* ZnSnSbAs (I212121), at 600 K: r2SCAN+rVV10 phononic part of the thermal conductivity 5.1 W/(m·K), κ$_{lat}$ without phonon-isotope scattering 5.1 W/(m·K), lattice thermal conductivity of a polycrystal with 100 nm grains 2.8 W/(m·K), lattice thermal diffusivity 3.5 mm²/s, volumetric specific heat at constant volume 1.46 MJ/(m³ K), heat-capacity-weighted mean anharmonic linewidth relative to frequency (%) 2.4
* Na3WO4Cl (P4/nmm), at 300 K: DFT (r2SCAN) κ$_{ph}$ ∥ a 1.2 W/(m·K), κ$_{lat}$ (b axis) 1.2 W/(m·K), LTC along the c-axis 0.94 W/(m·K)